Simulation summary

InGaZnO4 quenched into the amorphous state at 3 K ps⁻¹, O atom (neighbours Ga at 1.86 Å (which has 4 O), Ga at 1.89 Å (3 O), Zn at 1.96 Å (4 O); 2.89 Å from the defect) at an O vacancy (charge +1; the missing O was bonded to 1 Ga and 2 Zn; nearest metals Ga at 1.8 Å, Zn at 2.1 Å, Zn at 2.1 Å, Zn at 3.2 Å and Zn at 3.5 Å) / LAK on r2SCAN geometries (remark: a learned potential made the glass; this form is never the stable one in HSE06) / net s spin on the atom (in its PAW sphere): 0.008 electrons / net p spin on the atom (in its PAW sphere): 0.052 electrons